- Fe12GaSi3 [#166]: r2SCAN atomic volume 11.4 Å^3/atom
- Sr2Ir3CuGa4 [#115]: r2SCAN magnitude of C_Q(Cu) 29.7 MHz, highest NQR transition frequency for Cu 14.9 MHz
- Ti6Be23 [#225]: r2SCAN absorption cross section per unit volume of a small sphere in water from 400 to 700 nm 13 μm²/μm³, absorption cross section per unit volume of a small sphere in water from 700 to 1350 nm 4.2 μm²/μm³
- V2CrMn [#216]: r2SCAN mean Bader charge on vanadium atoms 0.39 e, mean Bader charge on chromium atoms -0.15 e, mean Bader charge on manganese atoms -0.63 e
- FePaMoO6 [#163]: r²SCAN+U site-resolved magnetic moment (Fe) 4.02 Bohr magnetons, site-resolved magnetic moment (Pa) -0.03 Bohr magnetons, site-resolved magnetic moment (Mo) -1.00 Bohr magnetons, site-resolved magnetic moment (O) 0.07 Bohr magnetons
- AuInTe2 [#2]: r²SCAN+rVV10 shifted to the HSE06 gap long-wavelength limit of the optical refractive index n_∞ 3.25, high-frequency dielectric constant 10.6, 589 nm refractive index 4.07, long-wavelength Δn 0.360, refractive-index anisotropy at 589 nm 0.585, direct absorption onset at α = 1 μm⁻¹ 1.24 eV [lab value: AuInTe2 (amorphous): refractive index 3.8 (film, at 650 nm)]
- C16H10O2S [#2]: r²SCAN+SOC spin-orbit-induced spin splitting in the valence band 0.00 meV, valence-band spin-splitting strength α_v 0.00 eV Å, energy separation of the spin-split conduction bands 0.00 meV, conduction-band spin-splitting constant α 0.00 eV Å
- BaBiO(AsO4) [#12]: r2SCAN bandgap pressure coefficient α_P 31.0 meV/GPa, computed band gap volume deformation potential -1.69 eV, bulk modulus 54.6 GPa